DFT results

crystal, symmetry, system, functional, average volume per atom [Å^3/atom]
2H-SnS2, P-3m1, at 1.5 GPa, r2SCAN+D3(BJ), 21.9